Calculated properties

At the DFT-HSE06 level, sulfur on the nitrogen site adjacent to gallium on the aluminum site in AlN (aluminum nitride) (charge 0, spin 1/2, about Cs symmetry, nucleus: N with 4 Al at 1.86 to 1.90 Å, 3.21 Å from the atom with the most spin) shows a principal ¹⁴N hyperfine value (smallest in size) of 21.5 MHz, a principal ¹⁴N hyperfine value (middle in size) of 21.6 MHz, a principal ¹⁴N hyperfine value (largest in size) of 26.5 MHz and a core-polarization part of the isotropic ¹⁴N hyperfine coupling of -1.10 MHz.